Formula & Symmetry & System & Method & Remark & Energy of substitution [eV] \\
\hline
NbMo2ReTe8 & Pmm2, No. 25 & Se_Te defect (site 4 of 4), substitution level 1/32 & rVV10 & - & -0.53 \\
InGa4Sb5 & I-4 & Hg substituting for Ga, 1 in 12 & LDA & doubtful: it includes the strain energy of another functional's geometry & 0.81 \\
Na2CdSnS4 & I-4 & Li substituting for Na (site 2 of 2), 1 in 8 & r2SCAN & - & 0.12 \\
CaAgAsO4 & I-4, No. 82 & K_Ca defect, substitution level 1/4 & MACE-MPA-0 (machine-learned potential) & - & 3.48 \\
TiNb2N3 & P-6m2, No. 187 & P_N defect (next to 6 Nb), substitution level 1/12 & MS-PBEl & doubtful: it includes the strain energy of another functional's geometry & 2.82 \\
Zn3Ga5 & R-3m, No. 166 & Cd_Zn defect, substitution level 1/12 & LDA & doubtful: it includes the strain energy of another functional's geometry & 0.16 \\
Ta3Nb2VC6 & P3m1 & Sc substituting for Ta (site 2 of 3), 1 in 12 & SG4 & doubtful: it includes the strain energy of another functional's geometry & -0.63 \\
Ge2Sb4S3Te5 & Cm, No. 8 & P_S defect (site 1 of 3), substitution level 1/9 & r2SCAN & doubtful: it includes the strain energy of another functional's geometry & 0.72 \\